DFT results

The (10-14) surface of AgCrSe2 [R3m] was studied in r2SCAN meta-GGA, where its surface energy equals 0.4 J/m².